First-principles data

zinc-blende GeSi, hafnium dopant on a silicon site, modeled as ordered, uncharged defect by r2SCAN meta-GGA -> diagonal element of the isotropic on-site force-constant matrix of Hf 13.2 eV/Å²
4H-carborundum, hafnium dopant on a carbon site, 4H structure, Hf relaxed to an interstitial-like position next to the vacant hexagonal carbon site, defect charge +2 by r2SCAN meta-GGA -> Hf self-force constant along the softest principal axis 24.6 eV/Å², intermediate principal on-site spring constant k_mid of hafnium 35.0 eV/Å², maximum principal value of the onsite force-constant tensor Φ_ii of the hafnium atom 39.9 eV/Å²